PET-OMat-S (machine-learned potential) run on HfPdNi2Si4 (Pm), uniaxial strain ∥ [001]: +1.2% finished: strain energy = 0.408 meV atom⁻¹, uniaxial stress (tension positive) = 0.848 GPa
WC run on RuAuF6 (R-3m) (remark: doubtful) finished: conduction-band effective mass = 1.91 m0